We ran PBEsol on a Sc dopant on an Yb site (Sc_{Yb}) (20-fold site) in Al2CuYb (#12) (sublattice concentration 1/9) (remark: doubtful: two programs disagree under PBEsol) and found that its D(E) averaged from about 0.4 eV below to about 0.4 eV above EF is 2.303 states/eV per atom.

When Cu7Ni (#10) is calculated with r2SCAN, the D(E) averaged from about 0.4 eV below to about 0.4 eV above EF is 0.421 states/eV per atom.

When Br substituting for Se in a sheet of Pd2Te2SeS (1 in 4) is calculated with rVV10, the D(E) averaged from about 0.4 eV below to about 0.4 eV above EF is 0.529 states/eV per atom.

We ran LDA on a Hf dopant on an Y site (Hf_{Y}) (next to 6 S) in Y3SeS2 (#164) (sublattice concentration 1/12) and found that its D(E) averaged from about 0.4 eV below to about 0.4 eV above EF is 0.467 states/eV per atom.